formula  symmetry  system  theory  remark  isotropic ²⁹Si hyperfine coupling a [MHz]  axial ²⁹Si hyperfine coupling b (A∥ = a + 2b) [MHz]
diamond cubic Si  Fd-3m  Bi on Si's site next to interstitial N, charge +1, spin 1/2, about Cs symmetry, nucleus: Si with 4 Si at 2.34 to 2.36 Å, 5.73 Å from the atom with the most spin, mean of 2 alike  DD-PBE0 on HSE06 geometries  sensitive to the k-mesh; the isotropic part lacks core polarization  -8.03  -1.05